Within r2SCAN+rVV10, C2H4 on hydroxylated α-quartz SiO2(0001) with 9.7 geminal (Q2) silanols per nm² (molecularly adsorbed at 0.70 per nm²) is found to have a minimum nonbonded H(ads)···O(surf) distance of 2.78 Å, a maximum change in C–C bond length upon adsorption of 0.001 Å and a largest change in C-H bond length on adsorption of -0.001 Å.

Ni(MeCp)2 adsorbed on hydroxylated α-Al2O3(0001), with 15.3 bridging OH per nm² (molecularly adsorbed at 0.73 per nm²) was studied in r2SCAN+rVV10, where its minimum nonbonded H(ads)···O(surf) distance equals 2.21 Å and its largest change in Ni-C bond length on adsorption equals 0.015 Å.

SiMe3(NHSiMe3) adsorbed on 4H-SiC(0001), with one OH on each top Si atom (coverage 0.56 per nm², intact) was studied in r2SCAN+rVV10 (remark: an idealized termination), where its minimum nonbonded H(ads)···O(surf) distance equals 2.40 Å.